First-principles data

bilayer SnPHO3; r2SCAN+rVV10 (remark: this method failed a lab check: normal stiffness); out-of-plane interlayer stiffness 67.3 GPa/nm
bilayer Ta2CS2; r2SCAN+rVV10; out-of-plane interlayer stiffness 79.7 GPa/nm; interfacial shear stiffness 20.3 GPa/nm; vertical distance between the layers' facing surface atoms 3.06 Å
bilayer CuInP2Se6; r2SCAN+rVV10; out-of-plane interlayer stiffness 54.2 GPa/nm; interfacial shear stiffness 16.1 GPa/nm; vertical distance between the layers' facing surface atoms 3.25 Å
bilayer ReSeS; r2SCAN+rVV10; out-of-plane interlayer stiffness 54.2 GPa/nm; interfacial shear stiffness 13.9 GPa/nm; vertical distance between the layers' facing surface atoms 2.61 Å
bilayer TaCoTe3; r2SCAN+rVV10; out-of-plane interlayer stiffness 48.7 GPa/nm; interfacial shear stiffness 21.6 GPa/nm; vertical distance between the layers' facing surface atoms 2.64 Å
bilayer AgIO3; r2SCAN+rVV10 (remark: this method failed a lab check: normal stiffness); out-of-plane interlayer stiffness 134 GPa/nm
bilayer SiSb2Te4; r2SCAN+rVV10; out-of-plane interlayer stiffness 34.0 GPa/nm; interfacial shear stiffness 10.4 GPa/nm; vertical distance between the layers' facing surface atoms 3.01 Å
bilayer PdPS; r2SCAN+rVV10; out-of-plane interlayer stiffness 81.6 GPa/nm; interfacial shear stiffness 14.9 GPa/nm; vertical distance between the layers' facing surface atoms 2.60 Å
bilayer graphene; r2SCAN+rVV10; out-of-plane interlayer stiffness 107 GPa/nm; interfacial shear stiffness 12.6 GPa/nm; vertical distance between the layers' facing surface atoms 3.38 Å
bilayer InGaS3; r2SCAN+rVV10; out-of-plane interlayer stiffness 44.4 GPa/nm; interfacial shear stiffness 11.4 GPa/nm; vertical distance between the layers' facing surface atoms 2.50 Å
bilayer TiBr2; r2SCAN+rVV10 (remark: this method failed a lab check: normal stiffness); out-of-plane interlayer stiffness 42.5 GPa/nm
bilayer CoTe2; r2SCAN+rVV10; out-of-plane interlayer stiffness 108 GPa/nm; interfacial shear stiffness 25.0 GPa/nm; vertical distance between the layers' facing surface atoms 2.91 Å
bilayer Zr5P2Te4; r2SCAN+rVV10; out-of-plane interlayer stiffness 43.6 GPa/nm; interfacial shear stiffness 16.3 GPa/nm; vertical distance between the layers' facing surface atoms 3.30 Å
bilayer MgBr2; r2SCAN+rVV10 (remark: this method failed a lab check: normal stiffness); out-of-plane interlayer stiffness 38.3 GPa/nm
bilayer TaOI2; r2SCAN+rVV10 (remark: this method failed a lab check: normal stiffness); out-of-plane interlayer stiffness 39.5 GPa/nm
bilayer PtTeSe; r2SCAN+rVV10; out-of-plane interlayer stiffness 65.6 GPa/nm; interfacial shear stiffness 62.5 GPa/nm; vertical distance between the layers' facing surface atoms 2.54 Å
bilayer TaRuS4; r2SCAN+rVV10; out-of-plane interlayer stiffness 86.6 GPa/nm; interfacial shear stiffness 21.4 GPa/nm; vertical distance between the layers' facing surface atoms 2.52 Å
bilayer Na2Pt(OH)6; r2SCAN+rVV10 (remark: this method failed a lab check: normal stiffness); out-of-plane interlayer stiffness 169 GPa/nm
bilayer CuTe2Cl; r2SCAN+rVV10 (remark: this method failed a lab check: normal stiffness); out-of-plane interlayer stiffness 59.8 GPa/nm
bilayer CoPtTe4; r2SCAN+rVV10; out-of-plane interlayer stiffness 89.4 GPa/nm; interfacial shear stiffness 26.4 GPa/nm; vertical distance between the layers' facing surface atoms 2.75 Å
bilayer BaSb2F12; r2SCAN+rVV10 (remark: this method failed a lab check: normal stiffness); out-of-plane interlayer stiffness 55.6 GPa/nm
bilayer PdCl2; r2SCAN+rVV10 (remark: this method failed a lab check: normal stiffness); out-of-plane interlayer stiffness 53.5 GPa/nm